Calculated properties

1. LuSb2O4Cl in P4/mmm: PBEsol elastic Debye temperature 351.6 K
2. ZnS in P3m1, +3.6% shear strain between [0001] and [1-100]: PBEsol energy relative to the unstrained cell 2.279 meV/atom, shear stress 1.055 GPa